DFT results

We ran DFT (r2SCAN) on the (212) surface of ZrCuGa2 (P4/mmm) and found that its γ_surf is 1.67 J/m^2.

We ran DFT (r2SCAN) on a (101̄7)-oriented surface of rhombohedral ordered LiTa₀.₇₅Nb₀.₂₅O₃ (R3, rhombohedral) and found that its γ_surf is 1.32 J/m^2.

We ran r2SCAN+rVV10 on a (0001)-oriented surface of hexagonal MoMgB₄ (P6/mmm, hexagonal) and found that its γ_surf is 2.03 J/m^2.

We ran DFT (r2SCAN) on a (1 1 1)-oriented surface of orthorhombic Ga₃MnMg₂ (Cmcm, orthorhombic) and found that its γ_surf is 0.94 J/m^2.

When the (100) surface of Ti2FeRu4RhB2 (P2/m) is calculated with DFT (r2SCAN), the γ_surf is 2.73 J/m^2.

When a (1 1 0)-oriented surface of tetragonal Ag₄Cu₃ (I4/mmm, tetragonal) is calculated with RPBE, the γ_surf is 0.77 J/m^2.

We ran DFT (r2SCAN) on a (112̄0)-oriented surface of hexagonal GaNiHf (P6̄2m, hexagonal) (spin-restricted) and found that its γ_surf is 2.22 J/m^2.

When a (101̄7)-oriented surface of dolomite-type SrSnB₂O₆ is calculated with DFT (r2SCAN), the γ_surf is 0.96 J/m^2.

When the (10-1) surface of Bi11AsF36 (C2) is calculated with DFT (r2SCAN) (remark: perhaps lowered by a distortion), the γ_surf is 0.44 J/m^2.

We ran DFT-PBEsol on a (1 0 3)-oriented surface of tetragonal AlHf₂ (I4/mcm, tetragonal) and found that its γ_surf is 2.11 J/m^2.

We ran DFT (r2SCAN) on a (1̄ 1 1)-oriented surface of triclinic Cu₁₃Pt₂ (P1̄, triclinic) and found that its γ_surf is 1.69 J/m^2.

When a (1 1 0)-oriented surface of cubic Ba₂InTaO₆ (barium indium tantalate) (Fm3̄m, cubic) is calculated with DFT (r2SCAN), the γ_surf is 1.44 J/m^2.

We ran r2SCAN+rVV10 on a (3 1 0)-oriented surface of monoclinic Zr₅S₂ (C2/c, monoclinic) and found that its γ_surf is 1.69 J/m^2.

When a (2 1 1)-oriented surface of tetragonal Sn₂ZnBeAs₄ (I4̄, tetragonal) is calculated with r2SCAN+rVV10, the γ_surf is 0.89 J/m^2.

We ran DFT (r2SCAN) on a (1 0 0)-oriented surface of orthorhombic LiKO (Cmce, orthorhombic) and found that its γ_surf is 0.20 J/m^2.

When the (010) surface of SrCuScTe3 (Cmcm) is calculated with DFT (r2SCAN), the γ_surf is 0.45 J/m^2.